We ran PBEsol on r2SCAN geometries on one impact of a neutral 6.8 eV Xe atom on bare Pt(111) surface (incidence angle 30° from the surface normal, impact parameters 1.53 and 1.72 Å to two top-layer Pt atoms, slab at 0 K, at peak force on the projectile) (remark: not checked against measurements; one trajectory, not a mean) and found that its potential energy referenced to the undisturbed surface and a distant projectile is 2.37 eV.
We ran r2SCAN+rVV10 on r2SCAN geometries on one impact of a neutral 25 eV Ar atom on Si(100)-(2×1), with one Br on each dimer atom (incident along the normal, on a line that passes 0.93 Å from Br 2.1 Å above the top and 0.70 Å from Si at the top, slab at 0 K, at the moment of the greatest force on the projectile) (remark: not checked against measurements; one trajectory, not a mean) and found that its potential energy referenced to the undisturbed surface and a distant projectile is 13.03 eV.